Formula, Symmetry, System, Method, Result
As1 Hf6 Sb2, -, "(10-10)-oriented slab, roughly 13 angstroms thick, using the ordered phase's crystallographic axes, outermost hafnium atoms replaced by zirconium", PBEsol, nearest-neighbor distance averaged over all atoms 2.767 Å; vertical height h between the lowest and highest atoms 11.09 Å; distance from a substituent to the closest unsubstituted atom of the slab 2.737 Å
rhombohedral Fe6 Ge4 Mg1, "R-3m, rhombohedral", "(0001) facet, 19.5 Å thin film", r2SCAN, nearest-neighbor distance averaged over all atoms 2.521 Å; distance between the top and bottom atomic planes of the slab 18.85 Å; min. internuclear distance 2.472 Å
orthorhombic Co1 Cr1 P1, "Pnma, orthorhombic", "(001) facet, 9.9 Å thin film", PBEsol, nearest-neighbor distance averaged over all atoms 2.223 Å; distance between the top and bottom atomic planes of the slab 8.598 Å; min. internuclear distance 2.148 Å
hexagonal Ag1 Au1 Na2 Te2, "P-6m2, hexagonal", "(11-20) facet, 9.3 Å thin film", r2SCAN, nearest-neighbor distance averaged over all atoms 2.764 Å; distance between the top and bottom atomic planes of the slab 8.170 Å; min. internuclear distance 2.589 Å
tetragonal Pt3 Rh2, "I4/mmm, tetragonal", "(110) facet, 5.8 Å thin film", r2SCAN, nearest-neighbor distance averaged over all atoms 2.678 Å; distance between the top and bottom atomic planes of the slab 3.767 Å; min. internuclear distance 2.665 Å
orthorhombic Al3 As4 Ga2 Sb1, "Imm2, orthorhombic", "(010) facet, 8.2 Å thin film", HSE06, nearest-neighbor distance averaged over all atoms 2.461 Å; distance between the top and bottom atomic planes of the slab 7.096 Å; min. internuclear distance 2.425 Å
rhombohedral Au1 Mg4 Pt1 Rh2, "R-3m, rhombohedral", "(10-10) facet, 5.1 Å thin film", r2SCAN, nearest-neighbor distance averaged over all atoms 2.611 Å; distance between the top and bottom atomic planes of the slab 3.958 Å; min. internuclear distance 2.553 Å
tetragonal Ga1 In3 Mg4, "P4/mmm, tetragonal", "(110) facet, 6.8 Å thin film", r2SCAN, nearest-neighbor distance averaged over all atoms 3.051 Å; distance between the top and bottom atomic planes of the slab 4.692 Å; min. internuclear distance 2.866 Å
half-Heusler ErNiSb, F-43m, "(110) surface, 8.8 Å film", PBEsol, nearest-neighbor distance averaged over all atoms 2.596 Å; distance between the top and bottom atomic planes of the slab 6.809 Å; min. internuclear distance 2.537 Å
trigonal Al3 Cu2 Rh1, "P-3m1, trigonal", "(11-20) facet, 4.2 Å thin film", r2SCAN, nearest-neighbor distance averaged over all atoms 2.530 Å; distance between the top and bottom atomic planes of the slab 2.224 Å; min. internuclear distance 2.502 Å
ZnIn8, I4/mmm, "(101) surface, 8.2 Å film", PBEsol, nearest-neighbor distance averaged over all atoms 2.892 Å; distance between the top and bottom atomic planes of the slab 5.892 Å; min. internuclear distance 2.781 Å
hexagonal Na3P, "P63/mmc, hexagonal", "(10-10) facet, 17.1 Å thin film", r2SCAN, nearest-neighbor distance averaged over all atoms 2.777 Å; distance between the top and bottom atomic planes of the slab 16.05 Å; min. internuclear distance 2.596 Å
Cs2NbBr2I4, C2/m, "(001) surface, 13.1 Å film", r2SCAN, nearest-neighbor distance averaged over all atoms 2.945 Å; distance between the top and bottom atomic planes of the slab 10.09 Å; min. internuclear distance 2.540 Å
Au4Ag3In2, C2/m, "(001) surface, 8.4 Å film", r2SCAN, nearest-neighbor distance averaged over all atoms 2.798 Å; distance between the top and bottom atomic planes of the slab 7.206 Å; min. internuclear distance 2.796 Å
CrAs2, C2/m, "(100) surface, 3.8 Å film", PBEsol, nearest-neighbor distance averaged over all atoms 2.440 Å; distance between the top and bottom atomic planes of the slab 2.308 Å; min. internuclear distance 2.435 Å
tetragonal Cd3 Se4 Sn1, "I-42m, tetragonal", "(100) facet, 12.5 Å thin film", HSE06, nearest-neighbor distance averaged over all atoms 2.578 Å; distance between the top and bottom atomic planes of the slab 12.02 Å; min. internuclear distance 2.488 Å